HSE06 ΔSCF on r2SCAN+rVV10 geometries gives a C atom (in C5H5Hf; bonded to H, 2 C and Hf; one of 5 alike) of the adsorbed product of the step O-H* + (O)2Hf(C5H5)(NMe2)* → (O)3Hf(C5H5)* + HNMe2 (earlier: HfCp(NMe2)3 binds at O-H and loses NMe2 as HNMe2, then the grafted group loses NMe2 as HNMe2 to another O-H) on SiO$_2$ (amorphous, 4.1 surface OH per nm²) (coverage 0.69 per nm²) (remark: not checked against measurements; one small patch, and a learned potential made the glass; the surface is metastable, as it has a lower form; the product may have lower forms) a core-level C 1s binding-energy shift (relative to C bonded to H, 2 C and Hf in gaseous HfCp(NMe2)3) of 0.72 eV.
HSE06 ΔSCF on r2SCAN geometries gives Si on C's site next to interstitial C in 4H-SiC (space group P63mc) (4H polytype, charge 0, on the C site with 4 Si at 1.89 Å, atom: C with 4 Si at 1.90 to 1.92 Å, 3.3 Å from the defect) (remark: such values missed their lab check) a core-level C 1s binding-energy shift (relative to the same site in the perfect crystal) of 0.27 eV and a core-level C 1s binding-energy shift (relative to the mean over C's sites in the perfect crystal) of 0.30 eV.
r2SCAN ΔSCF on r2SCAN+rVV10 geometries gives a C atom (bonded to 3 H and C) of intact adsorbed acetic acid on bare Ge(100), with buckled dimers (p(2×2)) (coverage 0.78 per nm²) (remark: not checked against measurements; less sure, as electrons probably drifted into a level that the hole pulls down) a core-level C 1s binding-energy shift (relative to C bonded to 3 H and C in gaseous AcOH) of -0.43 eV and a final-state (screening) part of the C 1s shift (relative to C bonded to 3 H and C in gaseous AcOH) of -1.62 eV.
RPBE ΔSCF on r2SCAN+rVV10 geometries predicts that a C atom (in C10H10Co2O4; bonded to O and Co, and to Ir of the surface) of reacted dicobalt hexacarbonyl tert-butylacetylene (split into C10H10Co2O4 (on Ir), CO (on Ir and O) and CO2 (with O from the slab, with no bond to the surface)) on Ir(111), with a quarter layer of O in fcc hollows (2×2) (coverage 0.98 per nm²) (remark: not checked against measurements; other products may be lower) has a core-level C 1s binding-energy shift (relative to C bonded to O and Co in gaseous CCTBA, after adding the adsorbate-free surface's work function) of -1.83 eV.
PBEsol ΔSCF on r2SCAN+rVV10 geometries predicts that a C atom (in C6H5S; bonded to H and 2 C) of reacted PhSH (split into C6H5S (on Co) and H (on Co)) on bare (0001)-oriented cobalt surface (coverage 1.19 per nm²) (remark: not checked against measurements; other products may be lower) has a core-level C 1s binding-energy shift (relative to C bonded to H and 2 C in gaseous PhSH, 1.39 and 1.39 Å from its heavy neighbours, after adding the adsorbate-free surface's work function) of -0.38 eV.
HSE06 ΔSCF on r2SCAN+rVV10 geometries gives a C atom (in CH3O3S, which has no bond to the surface; bonded to 3 H and S) of reacted MeSO3H (split into CH3O3S (with no bond to the surface) and H (on N)) on Si$_3$N$_4$(0001) (β phase, NH$_2$: 6.0 nm⁻², NH: 6.0 nm⁻²) (coverage 0.67 per nm²) (remark: not checked against measurements; other products may be lower) a core-level C 1s binding-energy shift (relative to C bonded to 3 H and S in gaseous MeSO3H) of -2.60 eV.
RPBE ΔSCF on r2SCAN+rVV10 geometries gives a C atom (in CH3Zn; bonded to 3 H and Zn) of reacted ZnMe2 (split into CH3Zn (on Ru) and CH3 (on Al and Ru)) on bare RuAl(110) (coverage 1.00 per nm²) (remark: not checked against measurements; other products may be lower) a core-level C 1s binding-energy shift (relative to C bonded to 3 H and Zn in gaseous ZnMe2, after adding the adsorbate-free surface's work function) of -1.90 eV.
r2SCAN ΔSCF on r2SCAN+rVV10 geometries predicts that a C atom (in C2H6Ga; bonded to 3 H and Ga; one of 2 alike) of reacted GaMe3 (split into C2H6Ga (on O) and CH3 (on Zn)) on hydroxylated (0001) slab of wurtzite ZnO (bridging OH: 5.6 nm⁻²) (coverage 0.92 per nm²) (remark: not checked against measurements; the slab has an unscreened polarization field; other products may be lower) has a core-level C 1s binding-energy shift (relative to C bonded to 3 H and Ga in gaseous GaMe3) of -2.30 eV, an initial-state part of the C 1s shift (relative to C bonded to 3 H and Ga in gaseous GaMe3) of -1.30 eV and a final-state (screening) part of the C 1s shift (relative to C bonded to 3 H and Ga in gaseous GaMe3) of -1.00 eV.
r2SCAN ΔSCF on r2SCAN+rVV10 geometries predicts that a C atom (bonded to 2 H, C and S) of intact adsorbed BuSH on clean (001)-oriented C54 TiSi$_2$ surface (coverage 0.64 per nm²) (remark: not checked against measurements; the thin slab distorts; the surface is metastable, as it has a lower form) has a core-level C 1s binding-energy shift (relative to C bonded to 2 H, C and S in gaseous BuSH, after adding the adsorbate-free surface's work function) of -1.77 eV, an initial-state part of the C 1s shift (relative to C bonded to 2 H, C and S in gaseous BuSH, after adding the adsorbate-free surface's work function) of 0.77 eV and a final-state (screening) part of the C 1s shift (relative to C bonded to 2 H, C and S in gaseous BuSH, after adding the adsorbate-free surface's work function) of -2.54 eV.
RPBE ΔSCF on r2SCAN+rVV10 geometries predicts that a C atom (bonded to H, O and 2 C) of intact adsorbed AlMe2(OiPr) on bare (0001)-oriented ruthenium surface (coverage 0.99 per nm²) (remark: not checked against measurements; at best metastable, as a reacted form is lower) has a core-level C 1s binding-energy shift (relative to C bonded to H, O and 2 C in gaseous AlMe2(OiPr), after adding the adsorbate-free surface's work function) of -0.86 eV.
PBEsol ΔSCF on r2SCAN+rVV10 geometries predicts that a C atom (in CH3; bonded to 3 H, and to 3 Mo of the surface) of reacted AlMe2(OiPr) (split into C4H10AlO (on Mo) and CH3 (on Mo)) on bare (110)-oriented molybdenum surface (coverage 0.89 per nm²) (remark: not checked against measurements; other products may be lower) has a core-level C 1s binding-energy shift (relative to C bonded to 3 H and Al in gaseous AlMe2(OiPr), after adding the adsorbate-free surface's work function) of -0.53 eV.
PBEsol ΔSCF on r2SCAN+rVV10 geometries predicts that a C atom (in C4H12N2Zr; bonded to 3 H and N; one of 4 alike) of the adsorbed product of the step O-H* + O-Zr(NMe2)3* → (O)2Zr(NMe2)2* + HNMe2 (earlier: Zr(NMe2)4 binds at O-H and loses NMe2 as HNMe2) on α-Al$_2$O$_3$ (0001) (hydroxylated, bridging OH: 15.3 nm⁻²) (coverage 0.73 per nm²) (remark: not checked against measurements; the product may have lower forms) has a core-level C 1s binding-energy shift (relative to C bonded to 3 H and N in gaseous Zr(NMe2)4) of -1.22 eV.